{"formula": "Cr4Ac3LaO12", "sg": "#6", "xc": "r2SCAN+U", "occupation n_6d per Ac atom": 1.1, "centroid of the occupied Ac 6d PDOS (E_VBM = 0) [eV]": -3.54, "occupation n_5f per Ac atom": 0.4, "centroid of the occupied Ac 5f PDOS (E_VBM = 0) [eV]": -3.09, "occupation n_2p per O atom": 4.9, "centroid of the occupied O 2p PDOS (E_VBM = 0) [eV]": -3.11}
{"formula": "AlGa3PdNi3", "sg": "#146", "xc": "r2SCAN", "occupation n_3d per Ni atom": 8.9, "normalized first moment of the occupied Ni 3d projected density of states about EF [eV]": -1.89, "occupation n_4d per Pd atom": 9.2, "normalized first moment of the occupied Pd 4d projected density of states about EF [eV]": -3.95, "occupation n_4s per Ga atom": 1.1, "normalized first moment of the occupied Ga 4s projected density of states about EF [eV]": -7.04}
{"formula": "Fr4USe5", "sg": "I4", "xc": "r2SCAN+rVV10", "occupation n_6d per U atom": 2.9, "occupation n_5f per U atom": 2.8, "centroid of the occupied U 5f PDOS (E_VBM = 0) [eV]": -0.99, "occupation n_4p per Se atom": 4.7, "centroid of the occupied Se 4p PDOS (E_VBM = 0) [eV]": -1.35}
{"formula": "PdRhZr6", "sg": "#148", "xc": "r2SCAN", "occupation n_4d per Zr atom": 3.1, "normalized first moment of the occupied Zr 4d projected density of states about EF [eV]": -1.52, "occupation n_4d per Rh atom": 8.2, "normalized first moment of the occupied Rh 4d projected density of states about EF [eV]": -2.79, "occupation n_4d per Pd atom": 9.1, "normalized first moment of the occupied Pd 4d projected density of states about EF [eV]": -3.44}
{"formula": "CuLa8Si2", "sg": "#12", "xc": "r2SCAN", "occupation n_5d per La atom": 2.3, "normalized first moment of the occupied La 5d projected density of states about EF [eV]": -1.42, "occupation n_4f per La atom": 0.1, "normalized first moment of the occupied La 4f projected density of states about EF [eV]": -1.09, "occupation n_3d per Cu atom": 9.6, "normalized first moment of the occupied Cu 3d projected density of states about EF [eV]": -3.36}
{"formula": "bridgmanite (MgSiO3)", "sg": "Pnma", "xc": "r2SCAN", "occupation n_3p per Si atom": 0.9, "centroid of the occupied Si 3p PDOS (E_VBM = 0) [eV]": -5.56, "occupation n_2p per O atom": 5.3, "centroid of the occupied O 2p PDOS (E_VBM = 0) [eV]": -2.72}
{"formula": "CuZr3Y3Te2", "sg": "#189", "xc": "r2SCAN", "occupation n_4d per Y atom": 2.3, "normalized first moment of the occupied Y 4d projected density of states about EF [eV]": -1.84, "occupation n_4d per Zr atom": 3.1, "normalized first moment of the occupied Zr 4d projected density of states about EF [eV]": -1.28, "occupation n_3d per Cu atom": 9.5, "normalized first moment of the occupied Cu 3d projected density of states about EF [eV]": -3.45}
{"formula": "Nb3BaO7N", "sg": "#8", "xc": "r2SCAN", "occupation n_2p per N atom": 4.0, "centroid of the occupied N 2p PDOS (E_VBM = 0) [eV]": -1.14}
{"formula": "Li4AgGe", "sg": "Cmcm", "xc": "r2SCAN", "occupation n_4d per Ag atom": 9.8, "normalized first moment of the occupied Ag 4d projected density of states about EF [eV]": -5.10, "occupation n_4s per Ge atom": 1.6, "normalized first moment of the occupied Ge 4s projected density of states about EF [eV]": -8.30, "occupation n_4p per Ge atom": 4.0, "normalized first moment of the occupied Ge 4p projected density of states about EF [eV]": -2.03}
{"formula": "NbHf2B6", "sg": "#191", "xc": "r2SCAN", "occupation n_5d per Hf atom": 3.0, "normalized first moment of the occupied Hf 5d projected density of states about EF [eV]": -4.70, "occupation n_4d per Nb atom": 4.0, "normalized first moment of the occupied Nb 4d projected density of states about EF [eV]": -4.34, "occupation n_2p per B atom": 2.5, "normalized first moment of the occupied B 2p projected density of states about EF [eV]": -5.80}
{"formula": "Fe7MnCaSr7O24", "sg": "#160", "xc": "r2SCAN+U", "occupation n_3d per Mn atom": 4.8, "normalized first moment of the occupied Mn 3d projected density of states about EF [eV]": -3.96, "occupation n_3d per Fe atom": 5.6, "normalized first moment of the occupied Fe 3d projected density of states about EF [eV]": -6.01, "occupation n_2p per O atom": 5.1, "normalized first moment of the occupied O 2p projected density of states about EF [eV]": -2.57}
{"formula": "PbSCNCl", "sg": "#62", "xc": "r2SCAN", "occupation n_2p per N atom": 3.7, "centroid of the occupied N 2p PDOS (E_VBM = 0) [eV]": -3.35, "occupation n_3p per S atom": 4.2, "centroid of the occupied S 3p PDOS (E_VBM = 0) [eV]": -2.29, "occupation n_3p per Cl atom": 5.5, "centroid of the occupied Cl 3p PDOS (E_VBM = 0) [eV]": -2.04}
{"formula": "La8CoRh2Au", "sg": "P2/m", "xc": "r2SCAN", "occupation n_5d per La atom": 2.2, "normalized first moment of the occupied La 5d projected density of states about EF [eV]": -1.62, "occupation n_4f per La atom": 0.2, "normalized first moment of the occupied La 4f projected density of states about EF [eV]": -1.80, "occupation n_3d per Co atom": 7.9, "normalized first moment of the occupied Co 3d projected density of states about EF [eV]": -1.79}
{"formula": "BeSeO4·4H2O", "sg": "#64", "xc": "r2SCAN+rVV10", "occupation n_1s per H atom": 0.4, "centroid of the occupied H 1s PDOS (E_VBM = 0) [eV]": -6.70, "occupation n_4p per Se atom": 1.4, "centroid of the occupied Se 4p PDOS (E_VBM = 0) [eV]": -4.83, "occupation n_2p per O atom": 5.0, "centroid of the occupied O 2p PDOS (E_VBM = 0) [eV]": -2.89}
{"formula": "KCrO2", "sg": "P63/mmc", "xc": "r2SCAN+U", "occupation n_3p per K atom": 5.9, "centroid of the occupied K 3p PDOS (E_VBM = 0) [eV]": -13.63, "occupation n_3d per Cr atom": 4.1, "centroid of the occupied Cr 3d PDOS (E_VBM = 0) [eV]": -2.00, "occupation n_2p per O atom": 5.1, "centroid of the occupied O 2p PDOS (E_VBM = 0) [eV]": -3.04}
{"formula": "Cs2CaC2O6", "sg": "#166", "xc": "r2SCAN", "occupation n_5p per Cs atom": 5.9, "centroid of the occupied Cs 5p PDOS (E_VBM = 0) [eV]": -6.95, "occupation n_2p per C atom": 1.4, "centroid of the occupied C 2p PDOS (E_VBM = 0) [eV]": -5.82, "occupation n_2p per O atom": 4.9, "centroid of the occupied O 2p PDOS (E_VBM = 0) [eV]": -3.02}
{"formula": "VKCsBr6", "sg": "#8", "xc": "r2SCAN+U+rVV10", "occupation n_5p per Cs atom": 6.0, "centroid of the occupied Cs 5p PDOS (E_VBM = 0) [eV]": -6.72, "occupation n_3p per K atom": 6.0, "centroid of the occupied K 3p PDOS (E_VBM = 0) [eV]": -12.62, "occupation n_3d per V atom": 3.4, "centroid of the occupied V 3d PDOS (E_VBM = 0) [eV]": -2.44}
{"formula": "AlZnIrTi", "sg": "#216", "xc": "r2SCAN", "occupation n_3d per Ti atom": 3.1, "centroid of the occupied Ti 3d PDOS (E_VBM = 0) [eV]": -2.18, "occupation n_5d per Ir atom": 8.1, "centroid of the occupied Ir 5d PDOS (E_VBM = 0) [eV]": -3.36, "occupation n_3d per Zn atom": 9.9, "centroid of the occupied Zn 3d PDOS (E_VBM = 0) [eV]": -7.92}
{"formula": "BiIn2Ni8", "sg": "#123", "xc": "r2SCAN", "occupation n_6s per Bi atom": 1.7, "normalized first moment of the occupied Bi 6s projected density of states about EF [eV]": -11.78, "occupation n_6p per Bi atom": 3.6, "normalized first moment of the occupied Bi 6p projected density of states about EF [eV]": -3.87}
{"formula": "Au3Y2Ca2", "sg": "#166", "xc": "r2SCAN", "occupation n_4d per Y atom": 2.2, "normalized first moment of the occupied Y 4d projected density of states about EF [eV]": -2.00, "occupation n_5d per Au atom": 9.7, "normalized first moment of the occupied Au 5d projected density of states about EF [eV]": -5.00}
{"formula": "La2NiPdGe2", "sg": "P-6m2", "xc": "r2SCAN", "occupation n_4d per Pd atom": 9.2, "normalized first moment of the occupied Pd 4d projected density of states about EF [eV]": -3.34, "occupation n_4s per Ge atom": 1.4, "normalized first moment of the occupied Ge 4s projected density of states about EF [eV]": -8.43, "occupation n_4p per Ge atom": 3.1, "normalized first moment of the occupied Ge 4p projected density of states about EF [eV]": -2.17}
{"formula": "LaNiGaN", "sg": "P4/nmm", "xc": "r2SCAN", "occupation n_5d per La atom": 1.6, "normalized first moment of the occupied La 5d projected density of states about EF [eV]": -2.96, "occupation n_4f per La atom": 0.2, "normalized first moment of the occupied La 4f projected density of states about EF [eV]": -2.29, "occupation n_3d per Ni atom": 8.9, "normalized first moment of the occupied Ni 3d projected density of states about EF [eV]": -1.81}
{"formula": "C5H3N3", "sg": "P212121", "xc": "r2SCAN+rVV10", "occupation n_2p per C atom": 2.6, "centroid of the occupied C 2p PDOS (E_VBM = 0) [eV]": -4.97, "occupation n_1s per H atom": 0.7, "centroid of the occupied H 1s PDOS (E_VBM = 0) [eV]": -5.71, "occupation n_2p per N atom": 3.6, "centroid of the occupied N 2p PDOS (E_VBM = 0) [eV]": -3.09}
{"formula": "RbTl2PaTe4", "sg": "P2/m", "xc": "r2SCAN+rVV10", "occupation n_4p per Rb atom": 6.0, "centroid of the occupied Rb 4p PDOS (E_VBM = 0) [eV]": -11.08, "occupation n_6s per Tl atom": 1.9, "centroid of the occupied Tl 6s PDOS (E_VBM = 0) [eV]": -5.14, "occupation n_6p per Tl atom": 1.1, "occupation n_6d per Pa atom": 2.9}
{"formula": "Al5Mn", "sg": "#51", "xc": "r2SCAN", "occupation n_3d per Mn atom": 6.0, "normalized first moment of the occupied Mn 3d projected density of states about EF [eV]": -2.38, "occupation n_3p per Al atom": 2.1, "normalized first moment of the occupied Al 3p projected density of states about EF [eV]": -4.36}
{"formula": "SnRu5Sc6", "sg": "#71", "xc": "r2SCAN", "occupation n_5p per Sn atom": 3.1, "normalized first moment of the occupied Sn 5p projected density of states about EF [eV]": -3.05}
{"formula": "ordered Mg4In2.5Ga0.5", "sg": "#82", "xc": "r2SCAN", "occupation n_4p per Ga atom": 3.0, "normalized first moment of the occupied Ga 4p projected density of states about EF [eV]": -1.99}
{"formula": "CoMoP", "sg": "#62", "xc": "r2SCAN", "occupation n_4d per Mo atom": 5.5, "normalized first moment of the occupied Mo 4d projected density of states about EF [eV]": -3.21, "occupation n_3d per Co atom": 7.9, "normalized first moment of the occupied Co 3d projected density of states about EF [eV]": -2.49, "occupation n_3p per P atom": 3.5, "normalized first moment of the occupied P 3p projected density of states about EF [eV]": -5.90}
{"formula": "Zn2Rb3CsH8", "sg": "#164", "xc": "r2SCAN", "occupation n_5p per Cs atom": 6.0, "centroid of the occupied Cs 5p PDOS (E_VBM = 0) [eV]": -7.85, "occupation n_4p per Rb atom": 6.0, "centroid of the occupied Rb 4p PDOS (E_VBM = 0) [eV]": -10.23, "occupation n_3d per Zn atom": 10, "centroid of the occupied Zn 3d PDOS (E_VBM = 0) [eV]": -4.80}
{"formula": "InTlF6", "sg": "#163", "xc": "r2SCAN", "occupation n_6s per Tl atom": 0.6, "centroid of the occupied Tl 6s PDOS (E_VBM = 0) [eV]": -4.40, "occupation n_6p per Tl atom": 0.5, "centroid of the occupied Tl 6p PDOS (E_VBM = 0) [eV]": -2.15, "occupation n_5s per In atom": 0.4, "centroid of the occupied In 5s PDOS (E_VBM = 0) [eV]": -3.88}
{"formula": "Cr3GeN", "sg": "#115", "xc": "r2SCAN", "occupation n_3d per Cr atom": 4.9, "normalized first moment of the occupied Cr 3d projected density of states about EF [eV]": -2.59, "occupation n_4s per Ge atom": 1.4, "normalized first moment of the occupied Ge 4s projected density of states about EF [eV]": -9.60, "occupation n_4p per Ge atom": 3.2, "normalized first moment of the occupied Ge 4p projected density of states about EF [eV]": -3.74}
{"formula": "Sn2NiSc8", "sg": "#12", "xc": "r2SCAN", "occupation n_3d per Sc atom": 1.9, "normalized first moment of the occupied Sc 3d projected density of states about EF [eV]": -1.35, "occupation n_3d per Ni atom": 8.8, "normalized first moment of the occupied Ni 3d projected density of states about EF [eV]": -2.52, "occupation n_5s per Sn atom": 1.4, "normalized first moment of the occupied Sn 5s projected density of states about EF [eV]": -8.01}